First-principles data

amorphous Ga-Zn mixed oxide with a molar Ga-to-Zn ratio of 1:1, O atom (bonded to 2 Ga and 1 Zn; 2.82 Å from the defect) at interstitial H (charge +1; as a hydroxyl; nearest metals Ga at 2.4 Å, Zn at 2.6 Å, Zn at 2.9 Å, Ga at 3.2 Å and Zn at 3.2 Å) by r2SCAN (remark: not checked against measurements; a learned potential made the glass; includes a lasting rearrangement of the glass; without the cell's charged background, about 0.2 eV higher per unit of positive charge; with the core hole its sign may differ) => initial-state O 1s core-level binding energy shift relative to the O average in the defect-free film 0.41 eV, O 1s binding energy shift without final-state effects, relative to the same atom in the absence of the defect -0.02 eV